{"formula": "amorphous SiBCN with 8% H (modelled as Si28B24N54C8H10)", "case": "reaction B-C + NH3 → B-NH2 + H-C of one molecule with one B-C bond, at one 1.55 Å bond picked as typical, with the attacked B bonded to 2 N and 1 C, and the leaving C to 2 B and 2 Si at angles of 99°, 111° and 118° to the bond, in the product", "xc": "r2SCAN+rVV10", "remark": "the glass is a bond-switching model", "Bader charge on the attacked B atom [e]": 2.27, "net atomic charge of the leaving C from Bader analysis [e]": -2.10, "QTAIM charge of the molecule's N atom [e]": -1.64, "Bader effective charge of the H atom that undergoes transfer [e]": 0.00}
{"formula": "C40 NbSi2", "sg": "P6222", "case": "r2SCAN structure", "xc": "DFT (PBEsol)", "ρ₀λ product along a (constant mean free path approximation) [×10⁻¹⁶ Ω m²]": 20.2, "ρλ along the c axis at constant λ [×10⁻¹⁶ Ω m²]": 19.4, "ρ0λ from the directionally averaged conductivity in the constant-mean-free-path approximation [×10⁻¹⁶ Ω m²]": 20.0}
{"formula": "ZrO₂ with the tetragonal P42/nmc structure", "case": "on a (001) polar-phase template at +2% epitaxial strain, each phase in its own minimum-energy orientation", "xc": "DFT (r2SCAN)", "remark": "the same calculation in r2SCAN+rVV10 missed its lab check; the tetragonal cell is distorted, and is tetragonal only on average", "average clamped static dielectric constant": 18.8, "static εzz at fixed strain, z along the film normal and the fourfold axis normal to z": 20.7, "minimum principal static dielectric constant (clamped, constant strain)": 14.7, "intermediate principal static dielectric constant at constant strain": 20.4, "largest eigenvalue of the static dielectric tensor at fixed strain": 21.4}
{"formula": "5-layer stack of MoS2 in AbA CaC AbA BaB AbA stacking", "case": "anion positions in capital letters, lowest atomic plane first", "xc": "DFT (LDA)", "remark": "not checked against measurements", "average electrostatic potential at the atoms of layer 2 relative to those of layer 1 (layers numbered from the bottom) [mV]": 94.3, "average electrostatic potential at the atoms of layer 3 relative to those of layer 2 (layers numbered from the bottom) [mV]": -81.6, "average electrostatic potential at the atoms of layer 4 relative to those of layer 3 (layers numbered from the bottom) [mV]": -2.4, "average electrostatic potential at the atoms of layer 5 relative to those of layer 4 (layers numbered from the bottom) [mV]": -12.9}
{"formula": "Mo + Hg system (two neutral atoms in free space)", "case": "lowest state found, E(AB) − E(A) − E(B)", "xc": "scalar-relativistic CCSD(T)", "remark": "not checked against measurements", "energy relative to the separated atoms at R = 1.4 Å [eV]": 52.26, "energy relative to the separated atoms at R = 1.5 Å [eV]": 35.97, "energy relative to the separated atoms at R = 1.6 Å [eV]": 25.02, "energy relative to the separated atoms at R = 1.8 Å [eV]": 11.82, "energy relative to the separated atoms at R = 2 Å [eV]": 5.244, "energy relative to the separated atoms at R = 2.2 Å [eV]": 2.118}
{"formula": "clean (110) surface of molybdenum", "case": "C atom (bonded to 3 H and C) of intact adsorbed EtOH, adsorbed at an areal density of 0.89/nm²", "xc": "PBEsol ΔSCF on r2SCAN+rVV10 geometries", "EB(C 1s) (EF = 0, calibrated to one experimental line) [eV]": 285.54}
{"formula": "amorphous SiO₂ with 4.1 OH/nm²", "case": "1-hexene adsorbed, simulation cell cross-section 1.45 nm²", "xc": "transition-state theory on HSE06-D3(BJ)//r2SCAN+rVV10", "remark": "not checked against measurements; one patch of a glass that a learned potential made; the slab has a lower form", "Arrhenius activation energy of molecular desorption at 250 °C [eV]": 0.71, "150 °C rate constant for desorption as the intact molecule, as log10(k/s⁻¹)": 8.9, "250 °C rate constant for desorption as the intact molecule, as log10(k/s⁻¹)": 10.5, "350 °C rate constant for desorption as the intact molecule, as log10(k/s⁻¹)": 11.6, "450 °C rate constant for desorption as the intact molecule, as log10(k/s⁻¹)": 12.4}
{"formula": "amorphous mixed oxide of indium, gallium and zinc in the atomic proportions 1:4:1", "case": "O atom (bonded to 2 Ga and 1 Zn; 3.70 Å from the defect) at interstitial H (charge +1; as a hydroxyl; nearest metals Ga at 2.5 Å, Zn at 2.5 Å, In at 3.0 Å, Ga at 3.4 Å and In at 3.4 Å)", "xc": "DFT (r2SCAN)", "remark": "such values missed their lab check; a learned potential made the glass", "nuclear quadrupole coupling constant C_Q of ¹⁷O [MHz]": 4.90, "electric-field-gradient (EFG) asymmetry η": 0.29}